DFT results

At the BLYP level, Pd2Ni6N [Fm-3m] (remark: doubtful: it includes the strain energy of another functional's geometry) shows a formation energy of 0.08 eV per atom.
At the PET-OMat-S (machine-learned potential) level, Ge1 Ti1 V1 [I4/mmm, No. 139] shows a formation energy of -0.57 eV per atom.